Simulation summary

crystal & method & modulus of rigidity (G) [GPa] & elastic modulus (E) [GPa] \\
\hline
NiAs-type nickel antimonide & r2SCAN+rVV10 & 61.3 & 159 \\